crystal & case & theory & remark & C-H bond length in the transition state (breaking bond) [Å] & absolute value of the transition-state imaginary frequency, frozen slab [cm^-1] & net Bader charge of the adsorbate at the transition state [e] & zero-point energy correction to the forward activation energy [eV] \\
\hline
CH$_3$CH$_2$OH* → CH$_3$CHOH* + H* on Ru(0001) with 3.1 Me-amd per nm² & 1.59 nm² cell, Me-amd: N,N'-dimethylacetamidinate & rev-vdW-DF2 & - & 1.54 & 952 & -0.26 & -0.18 \\
CH$_3$C(O)CHC(CH$_2$)O* dissociation to CH$_2$C(O)CHC(CH$_2$)O* + H* at the (100) surface of iridium & - & rev-vdW-DF2 & - & 1.30 & 310 & -0.78 & -0.12 \\
dissociation of adsorbed cyclo[CH(O)CHCH$_2$CH$_2$CHCH] into cyclo[CH(O)CHCHCH$_2$CHCH]* and H* on Rh(100) & - & rev-vdW-DF2 & - & 1.19 & 88 & -0.52 & -0.06 \\
decomposition of CH$_2$C* into CHC* and H* over Ni/Si-terminated NiSi(010) (lattice constants ordered b < a < c) & - & rev-vdW-DF2 & - & 1.62 & 1057 & -1.84 & -0.19 \\
reaction Cu(dmap)* → Cu(CH3N(CH2)CH2CH(CH3)O)* + H* on Al/Cu-terminated θ-CuAl2(101) & dmap: 1-dimethylamino-2-propoxide & rev-vdW-DF2 & - & 2.04 & 127 & -1.53 & -0.20 \\
loss of one H atom from adsorbed C$_2$H$_5$ to the surface, forming C$_2$H$_4$* and H*, on Al-terminated Ni$_2$Al$_3$(10-11) & - & rev-vdW-DF2 & - & 2.02 & 237 & -0.83 & -0.15 \\
reaction Pt(CH3)3(Cp)* → Pt(CH2)(CH3)2(Cp)* + H* on Si-terminated PtSi(011) (axes b < a < c) precovered with 3.8 N(CH3)2 per nm² & slab cell with a surface area of 1.58 nm² & rev-vdW-DF2 & - & 1.95 & 239 & -0.39 & -0.18 \\
reaction MoH2Cp2* → MoH2(cyclo[CCHCHCHCH])(Cp)* + H* on Si-terminated tetragonal MoSi2(112) precovered with 4.8 I per nm² & slab cell with a surface area of 1.65 nm² & rev-vdW-DF2 & the surface itself rearranges; the layer rearranges into a higher form than its reference, and a lower one may exist & 1.33 & 463 & 0.20 & -0.15 \\